Computed values

[PBEsol on r2SCAN geometries] Ti2CN (I4_1/amd), interstitial beryllium, ordered alloy (remark: not checked against measurements): solution energy of Be relative to bulk Be = 3.24 eV
[optB88-vdW//rev-vdW-DF2] the reaction MoCp(CO)2(NO)* → Mo(CO)2(NO)* + (Cp)* on Mo(110) precovered with 9.1 NH per nm², 1.75 nm² cell (remark: the same calculation in rev-vdW-DF2 missed its lab check on clean surfaces' barriers; the layer has a lower arrangement that the search missed; the layer rearranges into a higher form than its reference, and a lower one may exist; a lower path may have been missed; DFT didn't follow the whole path): reaction barrier measured from the adsorbed reactant = 4.00 eV, E_TS relative to the gas-phase reactant = -1.00 eV
[r2SCAN+rVV10//rev-vdW-DF2] Rh(acac)3* → Rh(acac)2* + acac* on Al-precovered Rh(111) (11.4 Al/nm²), 1.57 nm² cell, acac: acetylacetonate (remark: the same calculation in rev-vdW-DF2 missed its lab check on clean surfaces' barriers; the surface itself rearranges; the layer has a lower arrangement that the search missed; the barrier may be far too high, as the path may not begin at the reactant's lowest pose; the search may have missed a lower arrangement of the layer; the path may rise further; only an estimate, as no saddle converged; the slab's lower magnetic state isn't used; further bonds break past the saddle): reaction barrier measured from the adsorbed reactant = 3.69 eV
[DFT-PBEsol] C diffusion along the [1-100] symmetric tilt boundary with a (11-23) boundary plane in hcp Ru (remark: the same calculation in r2SCAN missed its lab check): activation energy for migration of interstitial C along [1-100] = 0.55 eV, activation energy for migration of interstitial C along [11-2-2] = 1.06 eV
[DFT-r2SCAN] added oxygen atom in amorphous Ru50Zr50, in one cell, at the highest saddle of the easiest endless path, with nearby atoms Zr 2.07, Zr 2.10, Ru 2.11, Ru 2.13 Å away (remark: a learned potential made the glass; no mode is imaginary here, as the unstable one also moves the host): frequency of the lowest of three localized O vibrations with the host held fixed = 111 cm-1, partial-Hessian vibrational frequency (only the O atom displaced, middle of three modes) = 413 cm-1, oxygen vibrational wavenumber in the fixed host (highest of three modes) = 542 cm-1
[PBEsol on HSE06 geometries] wurtzite AlN (P63mc), Si on Al's site next to a vacancy of N, charge -1, spin 1/2, about Cs symmetry, nucleus: Al with 4 N at 1.89 to 1.91 Å, 3.33 Å from the atom with the most spin, mean of 2 alike (remark: the isotropic part lacks core polarization): isotropic hyperfine parameter a for ²⁷Al = 20.5 MHz, ²⁷Al anisotropic hyperfine constant b (A∥ = a + 2b) = 1.14 MHz
[transition-state theory with Eckart tunneling on CCSD(T)//ωB97X-D3(BJ)] the gas-phase protolysis Al(CH3CH(CH3)O)(CH3)(OH) + H2O → Al(CH3CH(CH3)O)(OH)2 + CH4 (remark: the same calculation in ωB97M-V missed its lab check on rates): log10 k at 100 °C (high-pressure limit, k in cm³ molecule⁻¹ s⁻¹) = -14.5, log10 k at 200 °C (high-pressure limit, k in cm³ molecule⁻¹ s⁻¹) = -14.3, log10 k at 300 °C (high-pressure limit, k in cm³ molecule⁻¹ s⁻¹) = -14.2, log10 k at 400 °C (high-pressure limit, k in cm³ molecule⁻¹ s⁻¹) = -14.1
[DFT-PBEsol] Pd_5/β-Si3N4(0001) (bare surface), most favorable adsorption geometry found, cluster unreacted with the surface (remark: the same calculation in r2SCAN+rVV10 missed its lab check; the surface is metastable, as it has a lower form): E_b/n relative to isolated adatoms (positive = attractive) = -0.21 eV, dissociation energy for loss of one atom as an isolated adatom = -0.32 eV, energy per atom relative to the bulk metal = 0.13 eV, per-atom atomization energy of the supported cluster, to free atoms and the bare surface = 4.31 eV, reaction energy for dissociation into adsorbed fragments of 3 and 2 atoms = -0.66 eV
[rev-vdW-DF2 on r2SCAN+rVV10 geometries] glassy HfSiO4, reaction Hf-O + H2S → Hf-SH + H-O of one molecule with one Hf-O bond, for a single typical 2.07 Å bond, target Hf 6-fold coordinated by O, leaving O attached to 1 Si and 2 Hf at 100° and 141° to the bond (remark: the same calculation in r2SCAN+rVV10 missed its lab check on reaction energies; a learned potential made the glass; other bonds change too; the search is unsure in glasses with a metal; the attacked bond doesn't fully break): reaction energy relative to the gas-phase molecule and the pristine glass (negative = exothermic) = 0.93 eV
[rev-vdW-DF2] reaction Hf(N(CH3)2)2(NH2)(Cp)* → Hf(N(CH3)2)2Cp(NH)* + H* on Hf/N-terminated HfN(100) (remark: this method puts whole depositions too far uphill): Δ_rE for separately adsorbed species = -0.57 eV
[rev-vdW-DF2] Si3H8 adsorbed on Si-terminated MnP-type RhSi(011) (axes b < a < c) precovered with 12.6 Si per nm², supercell area of 1.58 nm² (remark: the search may have missed a lower arrangement of the layer): intra-adsorbate Si–H bond length = 1.50 Å, d(Si–Si) in the adsorbate = 2.35 Å
[DD-r2SCAN] diamond (C), interstitial hydrogen complexed with a nitrogen substitutional, spin-polarized, total moment 1 μB at charge state +1 and 0 μB at charge state 0: configuration-coordinate difference ΔQ between the q = +1 and q = 0 equilibrium geometries = 0.62 amu^½ Å, max. atomic displacement, +1/0 = 0.13 Å
[BEEF-vdW on rev-vdW-DF2 geometries] Si(110), with one H on each top Si atom, ordered monolayer of the alkene C6H12 (Si-H* + R-CH=CH2 → Si-CH2CH2R*, R = butyl) (remark: this kind of calculation missed its lab check): preferred areal density based on per-molecule energy (3.19 versus 4.79) = 4.79 molecules/nm²
[DFT-HSE06] molecular N2 at an interstitial site in a-In-Ga-O (In:Ga atomic ratio 1:1) (remark: a learned potential made the glass; not checked against measurements; a lower hop is often missed; one hop doesn't show how mobile it is): standard deviation of the lowest single-hop N2 migration barrier over void-adjacent sites in charge state 0 = 1.03 eV
[RPBE//rev-vdW-DF2] Si2H6* → 2 SiH3* reaction on silicon-terminated tetragonal WSi2(112) precovered with 8.0 chlorine atoms per nm², supercell area of 1.24 nm² (remark: the surface itself rearranges; the layer has a lower arrangement that the search missed; may include a further rebuilding of the surface; no saddle, and the path may rise further; the reactant is unbound in this method, so this means little): E_a along the proposed path (from the adsorbed reactant) = 2.87 eV
[DD-RSH-CAM] B-Nb2O5 (C2/c), Au on Nb's site (remark: a further charge may be stable): highest thermodynamically stable charge state = 4 e, q_min (lowest stable charge state) = -4 e
[LAK on r2SCAN geometries] amorphous In-Ga-Zn oxide (In:Ga:Zn = 4:1:1), In atom (bonded to 5 O; 3.11 Å from the defect) at an O vacancy (charge 0; the missing O was bonded to 3 In; nearest metals In at 1.7 Å, In at 2.1 Å, In at 2.5 Å, In at 3.1 Å and In at 3.1 Å) (remark: such values missed their lab check, which had only other elements; a learned potential made the glass; it may ionize in a larger cell): C_Q (e²qQ/h) of ¹¹⁵In = 298 MHz
[harmonic transition-state theory on r2SCAN+rVV10//rev-vdW-DF2] Ir(acac)3* → Ir(CH3C(O)CC(CH3)O)(acac)2* + H* on Ir(211)/H (5.5 H per nm²), 1.82 nm² cell, acac: acetylacetonate (remark: the same calculation in rev-vdW-DF2 missed its lab check on clean surfaces' barriers; any barrier to entering the layer is left out; may be too fast, as any rise to the separated fragments isn't counted): log10(s_r) at 300 °C, with s_r the reactive sticking coefficient without blocking by the layer = 0.0
[PBEsol ΔSCF on r2SCAN geometries] GaAs, interstitial lithium complexed with arsenic-site silicon, charge 0, atom: Ga with 1 Si at 2.42 Å, 3 As at 2.46 to 2.52 Å and 1 Li at 2.80 Å, 2.4 Å from the defect (remark: such values missed their lab check, which had only other elements; one k-point can split like atoms by about 0.3 eV): Ga 2p core-level shift relative to the perfect crystal = -0.23 eV
[r2SCAN on HSE06 geometries] diamond-cubic Ge (Fd-3m), Cd on Ge's site, at the measured lattice, charge -1, spin 1/2, about Cs symmetry, nucleus: Cd with 4 Ge at 2.51 to 2.58 Å, part of the defect, 2.58 Å from the atom with the most spin (remark: probably depends on the cell's size; sensitive to the k-mesh; rough, as it's sensitive to the k-mesh; the isotropic part lacks core polarization): ¹¹¹Cd isotropic hyperfine coupling constant = 79.4 MHz, axial hyperfine parameter b of ¹¹¹Cd (defined by A∥ = a + 2b) = -43.0 MHz
[LAK on r2SCAN geometries] amorphous In-Ga oxide (In:Ga = 1:2), Ga atom (bonded to 4 O; to 5 O without the defect; 2.29 Å from the defect) at an O vacancy holding one H (charge -1; as H on metal; the missing O was bonded to 1 In and 3 Ga; nearest metals Ga at 1.4 Å, Ga at 2.0 Å, Ga at 2.3 Å, In at 3.1 Å and Ga at 3.3 Å) (remark: such values missed their lab check; a learned potential made the glass; metals trap two of the electrons, and in HSE06 such forms are almost never as stable as charge +1): C_Q (e²qQ/h) of ⁷¹Ga = 27.3 MHz
[PBEsol + Kubo-Greenwood] Al3Sc (Pm-3m), randomly distributed substitutional Nb on Sc sites, 5.8 defects per 100 lattice sites, i.e. 23% of the Sc sublattice, static lattice, directionally averaged: residual electrical resistivity = 28.6 μΩ cm, ratio of residual resistivity ρ_0 to defect content = 5.0 μΩ cm per % of sites
[DFT-r2SCAN] interstitial H near the interface of Si3N4 on Si(111), 0.9 Å into the amorphous Si3N4 from interface 1, bonded to 1 N at charge +1, bonded to 1 N at charge -1 (remark: one site in one model; a metastable level in HSE06; the H stays a proton, with its electrons on the stack's own atoms; the same calculation in HSE06 missed its lab check): trap energy E_T − E_V for the 0/-1 transition, referenced to the Si valence band = 0.73 eV
[optB88-vdW//rev-vdW-DF2] TaCl5(ads) → TaCl4(ads) + Cl(ads) on Al-terminated Al3Ta(110) at an Cl precoverage of 7.2 nm⁻², supercell area of 1.4 nm² (remark: the same calculation in rev-vdW-DF2 missed its lab check on clean surfaces' barriers; the surface itself rearranges; the layer rearranges into a lower form than its reference; the barrier may be far too high, as the path may not begin at the reactant's lowest pose; counts from the reactant's rearranged layer; may include a further rebuilding of the surface; DFT didn't follow the whole path): reaction barrier measured from the adsorbed reactant = 1.27 eV
[r2SCAN on HSE06 geometries] β-Ga2O3 (C2/m), gallium-site tin complexed with gallium-site iron, charge +1, spin 5/2, on the Ga site with 6 O at a mean 2.00 Å and the Ga site with 6 O at a mean 2.00 Å, about C1 symmetry, nucleus: Ga with 4 O at 1.83 to 1.86 Å, 3.26 Å from the atom with the most spin (remark: the isotropic part lacks core polarization; in a test radical the isotropic part was over 25% off the all-electron value): isotropic hyperfine parameter a(⁶⁹Ga) = 6.14 MHz, b(⁶⁹Ga) (axial hf term, A∥ = a + 2b) = 0.84 MHz
[PBEsol on r2SCAN geometries] V2AlC (P63/mmc), Be migration by the vacancy mechanism, on Al's site, paired with a vacancy of Al (remark: not checked against measurements; activation energies built on it missed their lab check): in-plane migration barrier, (001) plane = 0.83 eV, E_saddle,max (solute hops) − E_min (solute–vacancy pair) = 0.78 eV
[LAK on r2SCAN geometries] amorphous In-Zn-O with In:Zn = 1:1, O atom (bonded to 3 In; to 4 In without the defect; 3.27 Å from the defect) at interstitial H (charge -1; as a hydroxyl; nearest metals Zn at 2.3 Å, Zn at 2.5 Å, In at 2.8 Å, Zn at 3.3 Å and In at 3.3 Å) (remark: such values missed their lab check; a learned potential made the glass; it may ionize in a larger cell; metals trap two of the electrons, and in HSE06 such forms are almost never as stable as charge +1): ¹⁷O C_Q = 4.15 MHz
[DFT-r2SCAN] Cu_Mo substitution at the coincidence-site-lattice interface between tetragonal MoSi2(110) and bcc Ta(110), 1.06 nm² of interface per solute atom, supercell with 3:7 surface cells, rotation angle 24.7°, in-plane strains in Ta of 1.4% and -3.1% (remark: this method missed its lab check; an idealized interface, with no sites tried inside the Ta; the conductor would break within itself first): Rice-Wang ΔW_sep per solute, solute retained on the cleaved MoSi2 surface (< 0 embrittling) = -1.37 eV, change in work of separation per unit area, solute on the MoSi2 fracture surface = -0.21 J m-2
[DFT-HSE06] hexagonal La2O3, interstitial hydrogen complexed with lanthanum-site strontium, lowest-energy structure taken separately for each charge (remark: the pair may not be bound; not checked against measurements): shift of the defect formation energy on -1.5% hydrostatic volume change, q = -2, Fermi level pinned at the valence band maximum = 76 meV, shift of the defect formation energy on +1.5% hydrostatic volume change, q = -2, Fermi level pinned at the valence band maximum = -87 meV, ΔE_form (-2% biaxial strain, (001) plane, q = -2, E_F at VBM) = 190 meV, ΔE_form (+2% biaxial strain, (001) plane, q = -2, E_F at VBM) = -434 meV, change in defect formation energy at -1% strain under uniaxial stress along [100] for charge state -2, most favorable orientation, Fermi level at the VBM = -54 meV, change in defect formation energy at +1% strain under uniaxial stress along [100] for charge state -2, most favorable orientation, Fermi level at the VBM = -59 meV
[DFT-PBEsol] S-doped wurtzite Zn0.67Mg0.33O (4.17% anion substitution), zero stress, single Zn32Mg16O46S2 SQS, homogeneous polarization switching via the nonpolar h-BN-like phase (remark: not checked against measurements): ΔE_sw (switching barrier) = 77.5 meV per formula unit, end-point energy difference of the switching path (final minus initial) at fixed dopant arrangement = 9.0 meV per formula unit, spontaneous polarization P_s (half the switched charge along c) = 80.8 μC cm⁻²
[rev-vdW-DF2] bare RuAl(110) surface, ordered monolayer of the carboxylic acid C7H5F9O2 (R-COOH → RCOO* + ½ H2, R = 1H,1H,2H,2H-perfluorohexyl), packing density 3.19 molecules/nm², 2 per supercell (remark: not checked against measurements; r2SCAN+rVV10's magnetism here may be an artefact): per-molecule reaction energy ΔE_r (from the uncoated surface and gaseous reactant, ΔE_r < 0 favorable) = -1.70 eV, reaction energy per unit area relative to the uncoated surface and gas-phase molecules (negative = favorable) = -5.4 eV/nm², work function of the bare surface = 4.96 eV
[r2SCAN+rVV10//rev-vdW-DF2] AlH(CH3)2 adsorbed on Al-terminated γ-TiAl(110) precovered with 7.3 I per nm², 1.37 nm² cell (remark: the same calculation in rev-vdW-DF2 missed its lab check on clean surfaces; the surface itself rearranges; the layer rearranges into a lower form than its reference; an adsorbed state may be short-lived; the layer has a lower arrangement that the search missed; the search may have missed a lower arrangement of the layer; may include a further rebuilding of the surface; the slab's lower magnetic state isn't used; it binds differently on the clean surface): ΔE_ads relative to the clean surface (positive = weaker adsorption) = 0.68 eV